{"compound": "Al2AuCa", "space_group": "Cmcm", "method": "r2SCAN", "remark": "metallic, and in good metals electrons carry most of the heat", "bulk over shear modulus": 1.54, "longitudinal sound speed [km/s]": 4.70, "transverse sound speed [km/s]": 2.77, "mean sound speed [km/s]": 3.07, "Debye temperature [K]": 337, "minimum lattice thermal conductivity [W/(m K)]": 0.77}